DFT results

YNiSiN (P4/nmm, tetragonal) by r²SCAN => colour parameter L* 59, a* (CIELAB colour) -3, colour coordinate b* -5, chroma C* 6
Ta2Mn3Co (R-3m, rhombohedral) by r²SCAN => mean Mn spin magnetic moment including the spin polarization it induces 1.99 Bohr magnetons, mean Co spin magnetic moment including the spin polarization it induces 1.49 Bohr magnetons
Nb3GaC (Cmcm, orthorhombic) by r²SCAN => formation energy -0.58 eV/atom
BaAg2AsSe4 (I222, orthorhombic) by r²SCAN+rVV10 => K_0 39 GPa
Zr3Cu2Al4 (C2/m) by r²SCAN => absorptive part of the interband relative permittivity at 0.5 eV 38, absorptive part of the interband relative permittivity at 0.75 eV 31, absorptive part of the interband relative permittivity at 1 eV 28, absorptive part of the interband relative permittivity at 1.25 eV 22, absorptive part of the interband relative permittivity at 1.5 eV 20, absorptive part of the interband relative permittivity at 2 eV 17
YInSeS (P-6m2) by r²SCAN+rVV10 => calculated energy band gap 0.93 eV
InMoO4 (Cmmm) by r²SCAN+U => K_0 209 GPa
Y4NiRh (C2/c, monoclinic) by r²SCAN => absorptive part of the interband relative permittivity at 0.5 eV 82, absorptive part of the interband relative permittivity at 0.75 eV 43, absorptive part of the interband relative permittivity at 1 eV 32, absorptive part of the interband relative permittivity at 1.25 eV 24, absorptive part of the interband relative permittivity at 1.5 eV 18, absorptive part of the interband relative permittivity at 2 eV 14
PuOSe (P4/nmm, tetragonal) by r²SCAN => Pu spin moment magnitude (with SOC) 3.58 Bohr magnetons
glycine silver nitrate (P2_1, monoclinic) by r²SCAN+rVV10 shifted to the HSE06 gap => refractive index extrapolated to infinite wavelength 1.73, ion-clamped dielectric constant 2.99, 589 nm refractive index 1.76, long-wavelength Δn 0.142, refractive-index anisotropy at 589 nm 0.151, V_d 37
Sr3In2P4 (Pnnm, orthorhombic) by r²SCAN+rVV10 => C44 49.2 GPa, C55 38.4 GPa, C66 27.0 GPa
NaLiTl2Cl4 (Imma) by r²SCAN+rVV10 => Tl 6s orbital occupancy per atom 1.9, centre of gravity of the occupied Tl 6s states with respect to the top of the valence band -3.25 eV, Tl 6p orbital occupancy per atom 0.8, Cl 3p orbital occupancy per atom 5.6, centre of gravity of the occupied Cl 3p states with respect to the top of the valence band -2.00 eV
SrCaTiO4 (I4mm, tetragonal) by r²SCAN => energy above the hull (EAH) 53 meV/atom, cohesion energy 6.18 eV/atom, ρ 4.37 g/cm^3
zirconium disulfide (P2_1/m, monoclinic) by r²SCAN => DOS effective mass m_d* of the conduction band 0.74 m_0, CB effective density of states at room temperature 1.6e+19 per cm³, energy separation between the two lowest conduction bands 0.41 eV, hole effective mass m_p* 0.73 m_0, DOS effective mass m*_DOS (holes) 1.4 m_0, valence band effective density of states N_v at room temperature 4e+19 per cm³
Ba2Ca3Al5Sn (P-6m2, hexagonal) by r²SCAN => unscreened Drude plasma energy 2.15 eV, minimum Drude plasma frequency over polarization directions 1.51 eV, position of the lowest plasmon resonance 10.99 eV, solar-weighted absorptance of an optically thick sample 44 %, luminous transmittance of a 10 nm thick film 24 %, bandwidth of hyperbolic dispersion 0.00 eV
Mg6Zn5 (C2/m, monoclinic) by r²SCAN => zinc 3d density of states at the Fermi energy per eV per zinc atom 0.004